Calculated properties

compound; space group; functional; remark; mixing energy relative to GaSi₃C₃N and GaGe₃C₃N in the Pm structure [meV atom⁻¹]
GaSi₂GeC₃N; Pm, monoclinic; SCAN; doubtful: it includes the strain energy of another functional's geometry; -14.43